Task: estimate the rev-vdW-DF2 result for CH2CCHC on the (111) surface of rhodium.
Answer: minimum adsorbate–surface C–Rh distance 1.94 angstrom, longest carbon-carbon bond length in the adsorbate 1.45 angstrom and C–H bond distance in the adsorbate 1.10 angstrom

Task: estimate the ωB97M-V//ωB97X-D3(BJ) result for the GeH2Br + H channel of gas-phase GeH3Br dissociation (remark: not checked against measurements).
Answer: ΔE_diss(0 K) 3.45 eV

Task: estimate the ωB97M(2)//PBE0-D3(BJ) result for the gas-phase reaction TaCl4(SH) → TaCl4 + SH (remark: not checked against measurements).
Answer: bond dissociation enthalpy at 298 K 281.7 kJ mol⁻¹

Q: What does r2SCAN+rVV10 give for P21/c ZrO2 with 6.25% of the cations replaced by Ga, charge-balanced by O vacancies at 1.56% site concentration (Zr30Ga2O63 SQS supercell, one configuration, matched to the polar phase's (001) plane at +2% biaxial strain, own lowest-energy orientation)?
A: The Born effective charge Z* of Ga (average) is 3.49 e, the Born effective charge Z* of Zr (average) is 5.26 e and the Born effective charge Z* of O (average) is -2.61 e.

Task: estimate the r2SCAN+rVV10 result for a single Ir adatom on Ir(111) under 3% biaxial tensile strain (remark: not checked against measurements; the program warned about an electronic state).
Answer: E_a for hopping along the fast-diffusion direction 0.666 eV

Q: What does r2SCAN+rVV10 give for the reaction ZrCl4 → ZrCl3* + Cl* at a full inhibitor layer of butanethiol (bound by BuSH → C4H9S* + ½ H2; 5.6 per nm²), less one molecule per cell, on pristine (100) surface of TiN (supercell area of 1.78 nm²) (remark: not checked against measurements; an unconfirmed saddle; the inhibitors move aside, over an unknown barrier; the reference layer relaxed to a lower form)?
A: The E_TS − E(separated reactants) is 0.72 eV and the transition-state destabilization by the inhibitor (positive if raised), inhibited minus uninhibited surface at their respective best sites is 3.09 eV.

Q: What does PBE0-D3(BJ)//ωB97X-D3(BJ) give for the gas-phase dissociative ionization e⁻ + Rh(allyl)3 → Rh(allyl)2⁺ + allyl + 2 e⁻ (remark: not checked against measurements)?
A: The thermodynamic threshold energy at 0 K is 8.26 eV.

Q: What does ωB97M-V/C-PCM//B3LYP-D4 with no outer waters give for the aqueous half-reaction [MoOF3(OH)(H2O)] + H⁺ + e⁻ ⇌ [MoOF3(H2O)2] (remark: the same calculation in ωB97M-V/SMD missed its lab check)?
A: The standard reduction potential E° versus the standard hydrogen electrode is 0.79 V.

Q: What does r2SCAN meta-GGA give for Au on Pt's site at the intrinsic stacking fault on (111) in Pt (Fm-3m) (remark: not checked against measurements)?
A: The segregation energy at the site closest to the fault plane (negative = bound) is -0.072 eV.

Task: estimate the ωB97M-V/SMD//B3LYP-D4 result for hydrolysis of the In–P bond in the InP cluster model In(OH)2(H2O)-PH2 by H2O in aqueous solution (hydrolysis in pure water, 4 additional explicit water molecules) (remark: this method missed its lab check; includes the metal's uptake of water; the metal may hold too few waters).
Answer: Gibbs free energy of the reactant complex relative to the separated reactants at 25 °C -1.1 kJ mol⁻¹, Gibbs energy of the first transition state relative to the separated reactants (3 H transfers, 25 °C) 90.0 kJ/mol, Gibbs free energy of the intermediate (bond intact, no new ligand other than water on the metal) relative to the separated reactants at 25 °C 33.5 kJ mol⁻¹ and G(product complex) − G(separated reactants) at 25 °C 21.8 kJ mol⁻¹

Q: What does DFT-LDA give for P21/c HfO2 with 3.12% of the cations replaced by Mg, charge-balanced by O vacancies at 1.56% site concentration (Hf31MgO63 SQS supercell, one configuration, matched to the polar phase's (111) plane at +1% biaxial strain, own lowest-energy orientation) (remark: not checked against measurements)?
A: The energy relative to the polar orthorhombic Pca2_1 film is 22.5 meV per formula unit.

Q: What does r2SCAN on r2SCAN+rVV10 geometries give for the reaction Si-CH3 + HBr → Si-Br + CH4 of one molecule with one Si-CH3 bond in organosilicate glass (SiCOH) with CH3/Si = 2/3 (Si27C18O45H54 model) (avg. over 3 typical bond sites) (remark: barely checked against measurements; the glass is a bond-switching model; probably about 0.2 eV too low, to judge by coupled cluster on molecules; at some sites a higher saddle may lie on the way)?
A: The transition-state energy relative to the gas-phase molecule and pristine glass is 1.74 eV and the barrier to reaction from the molecule's energetically most favourable state beside the bond is 1.87 eV.

Q: What does r2SCAN meta-GGA give for an O atom (bonded to 2 In and 1 Zn; 3.44 Å from the defect) at an O vacancy (charge +2; the missing O was bonded to 3 In; nearest metals In at 2.3 Å, In at 2.5 Å, In at 2.7 Å, In at 3.2 Å and Ga at 3.5 Å) in InGaZnO4 quenched into the amorphous state at 270 K ps⁻¹ (remark: such values missed their lab check; a learned potential made the glass)?
A: The NQCC C_Q for ¹⁷O is 4.81 MHz and the asymmetry parameter η of the electric field gradient tensor is 0.16.

Q: What does optB88-vdW//rev-vdW-DF2 give for a C5H5 adsorbate layer on NiAl(110) terminated by both Al and Ni (A = 0.94 nm²) (remark: not checked against measurements)?
A: The adsorbate formation energy averaged over the layer, 1.1 nm⁻², with chemical potentials set by CH4(g) and H2(g) is 5.47 eV, the adsorbate formation energy averaged over the layer, 2.1 nm⁻², with chemical potentials set by CH4(g) and H2(g) is 5.53 eV, the adsorbate formation energy averaged over the layer, 3.2 nm⁻², with chemical potentials set by CH4(g) and H2(g) is 5.59 eV, the adsorbate formation energy averaged over the layer, 4.3 nm⁻², with chemical potentials set by CH4(g) and H2(g) is 5.71 eV and the adsorbate formation energy averaged over the layer, 5.3 nm⁻², with chemical potentials set by CH4(g) and H2(g) is 6.27 eV.

Q: What does r2SCAN meta-GGA give for Al(i) in WSi2 (#139) (remark: not checked against measurements; may not be converged with the cell's size; it pushes an atom of Si off its site)?
A: The heat of solution of Al from bulk aluminum is 5.85 eV.

Task: estimate the optB88-vdW on rev-vdW-DF2 geometries result for an ordered monolayer of the thiol C11H25NS (R-SH → RS* + ½ H2, R = 11-aminoundecyl) on bare Au(111) (5.49 molecules per nm², 2 per cell) (remark: this kind of calculation missed its lab check; without the metal adatoms that real thiolates bind; such changes were mostly too negative; noisy by about 0.05 eV; without the herringbone reconstruction).
Answer: overlayer-induced change in work function ΔW -0.68 eV